Compound; Case; Functional; Remark; Vertical charge transition level above the GaN VBM (charge +1 → 0) [eV]; Lattice relaxation energy following the vertical +1 → 0 transition [eV]; Offset ΔQ of the potential energy minima in the configuration coordinate diagram, +1/0 [amu^½ Å]
N at the O site near the SiO2-on-GaN polar-face interfaces; 5.8 Å from the Ga-face GaN (0001) interface (interface 1) into the amorphous SiO2, bonded to 2 Si; hybrid DFT (HSE06); "one site in one model; this method missed its lab check"; 1.87; 1.46; 2.1